Task: estimate the r²SCAN result for YHfZr7Al3 (Amm2, #38).
Answer: bulk modulus 94 GPa

Task: estimate the r²SCAN result for TiV2C (P4/nmm).
Answer: bulk modulus 188 GPa